Simulation summary

Calculations on Mn2Fe3Co7 (Fmmm) with PET-OMat-S (machine-learned potential) yield a formation energy from the elements of 0.05 eV per atom.